Computed values

Compound  Symmetry  Theory  Mixing energy relative to Ag and Pd in the P63/mmc structure [meV/atom]
Ag3Pd5  Imm2  PET-MAD-S 1.6 (machine-learned potential)  -35.04